First-principles data

Within transition-state theory on rev-vdW-DF2//r²SCAN+rVV10, the reaction [C2F3O2]* + MoCl5 → Cl* + [C2F3O2]MoCl4 at a full inhibitor layer of CF3COOH (bound by CF3COOH + NH2* → C2O2F3* + NH3; 3.4 per nm²) on a-Si3N4 surface bearing 4.3 NH2 groups and 4.3 NH groups per nm² (1.16 nm² cell, gas at 10 Pa) (remark: not checked against measurements; its edge-sharing tetrahedra may be unusually reactive; one patch of a glass that a learned potential made; the slab has a lower form; with estimated vibrations) is found to have a log10 of the net rate per site in s⁻¹, ignoring competing reactions (250 °C) of -17.0, a log10 of the net rate per site in s⁻¹, ignoring competing reactions (400 °C) of -13.7 and a log10 of the net rate per site in s⁻¹, ignoring competing reactions (550 °C) of -11.5.